1. FeMn2PtNi4 [Pmmm]: optB86b-vdW (remark: not the ground state) density of states within about 0.2 eV of the Fermi level 1.042 states/eV per atom, spin polarisation near the Fermi level -23.86 %, largest spin moment on one atom 3.374 μB
2. MnPtPd2 [P4/mmm]: WC density of states within about 0.2 eV of the Fermi level 1.044 states/eV per atom, mean Fermi velocity 3.199 10⁵ m/s, spin polarisation near the Fermi level 17.16 %, largest spin moment on one atom 3.596 μB, orbital moment of the most magnetic element 0.045 μB
3. Hf3CoNi2Si3 [P3m1]: MS-B86bl (remark: doubtful) density of states within about 0.2 eV of the Fermi level 0.565 states/eV per atom
4. Pb3Zn2Te5 [R-3m]: HSE06 density of states within about 0.2 eV of the Fermi level 0.048 states/eV per atom
5. AgAuNiSn [P3m1], external pressure of 2.5 GPa: AM05 density of states within about 0.2 eV of the Fermi level 0.397 states/eV per atom, mean Fermi velocity 5.887 10⁵ m/s
6. Ag4Au5Pd [P2/m]: r2SCAN density of states within about 0.2 eV of the Fermi level 0.292 states/eV per atom, shear modulus (Hill average) 29.25 GPa, Young's modulus (Hill average) 81.84 GPa, Poisson's ratio (Hill average) 0.399, longitudinal speed of sound in a polycrystal 3.431 km/s, transverse speed of sound in a polycrystal 1.406 km/s
7. Mg3Pd4Al2 [P-3m1], constrained to the Mg3Pd4Hg2 lattice: PBEsol (remark: doubtful) density of states within about 0.2 eV of the Fermi level 0.380 states/eV per atom
8. HfNbSe2Te2 [C2/m]: HSE06 density of states within about 0.2 eV of the Fermi level 0.337 states/eV per atom
9. Ti3Ir [P4/mmm]: HSE06 density of states within about 0.2 eV of the Fermi level 1.058 states/eV per atom, mean Fermi velocity 3.669 10⁵ m/s, shear modulus (Hill average) 77.41 GPa, Young's modulus (Hill average) 203.5 GPa, energy relative to the Pm-3n structure 57.45 meV/atom, Poisson's ratio (Hill average) 0.314
10. Nb5Mo [P4/mmm]: AM05 density of states within about 0.2 eV of the Fermi level 1.202 states/eV per atom
11. NbCd3 [Pm-3m]: MS0 density of states within about 0.2 eV of the Fermi level 0.406 states/eV per atom, mean Fermi velocity 4.974 10⁵ m/s
12. Nb3Pd2 [I4/mmm]: LDA density of states within about 0.2 eV of the Fermi level 0.767 states/eV per atom
13. Au4In [I4/m]: HSE06 density of states within about 0.2 eV of the Fermi level 0.255 states/eV per atom
14. YCoIn5 [P4/mmm], +2.4% uniaxial strain along [001]: SCAN density of states within about 0.2 eV of the Fermi level 0.344 states/eV per atom
15. V4AuAlC2 [P-6m2]: r2SCAN density of states within about 0.2 eV of the Fermi level 0.496 states/eV per atom, shear modulus (Hill average) 117.0 GPa, Young's modulus (Hill average) 292.9 GPa, elastic constant C11 362.1 GPa, elastic constant C12 103.7 GPa, elastic constant C13 123.6 GPa
16. A15 niobium-three-tin [Pm-3n], +0.8% [001] uniaxial strain: r2SCAN density of states within about 0.2 eV of the Fermi level 1.301 states/eV per atom, energy relative to the unstrained cell -0.801 meV/atom, uniaxial stress, positive in tension 0.053 GPa